DFT results

Compound & System & Theory & Remark & Result \\
\hline
amorphous Ga-Zn-O with Ga:Zn = 1:1 & O atom (bonded to 1 Ga and 2 Zn; 3.23 Å from the defect) at an O vacancy (charge 0; the missing O was bonded to 1 Ga and 2 Zn; nearest metals Ga at 1.5 Å, Zn at 1.6 Å, Zn at 1.8 Å, Zn at 2.9 Å and Zn at 3.8 Å) & HSE06 on r2SCAN geometries & such values missed their lab check; a learned potential made the glass & C_Q(¹⁷O) 4.04 MHz \\
amorphous phase of In-Ga-Zn-O with 2:1:3 cation stoichiometry & O atom (bonded to 1 Ga and 3 Zn at 1.96 to 2.03 Å), defect-free, quenched sample 3 & DFT (r2SCAN) & such values missed their lab check; a learned potential made the glass & C_Q(¹⁷O) 1.39 MHz; η$_{Q}$ 0.58 \\